First-principles data

Pb3C2Ge (space group P3m1), -0.75% biaxial strain in the (0001) plane
functional: MACE-MPA-0 (machine-learned potential)
energy relative to the unstrained cell: 0.496 meV/atom
mean in-plane stress, positive in tension: -0.489 GPa

Co2NiSi6 (space group Immm, no. 71)
functional: PBE
density of states within about 0.2 eV of the Fermi level: 0.208 states/eV per atom

lutetium orthoaluminate (space group R3m, no. 160)
functional: PBE
lattice constant a: 3.383 Å
lattice constant c: 17.70 Å
density: 7.101 g/cm³
mean distance to the nearest neighbour: 1.946 Å
shortest distance from O to its first shell of neighbours: 1.854 Å
longest distance from O to its first shell of neighbours: 1.956 Å
expt.: LuAlO3 (perovskite, Pnma): density 8.34 g/cm³ (single crystal)

Al2HfO6Sr (space group R32, no. 155)
functional: PBEsol
calculated smallest direct gap: 3.693 eV

SeTe (space group P6_3mc, no. 186)
functional: PBEsol
density of states within about 0.2 eV of the Fermi level: 0.382 states/eV per atom
mean Fermi velocity: 3.325 10⁵ m/s
energy relative to the C2 structure: 376.8 meV/atom

HfMoN2 (space group P-6m2), -1% biaxial strain in the (0001) plane
functional: PBEsol
remark: without LO-TO splitting
top optical phonon: 530 cm-1

hexagonal diyttrium dioxide sulfide, biaxial ε_∥ = +1%, (11-20) plane
functional: PBE
strain normal to the (11-20) plane: -0.778 %

CoOTeZn (space group R3m, no. 160), biaxial ε_∥ = +0.5%, (0001) plane
functional: PBE
strain normal to the (0001) plane: -0.523 %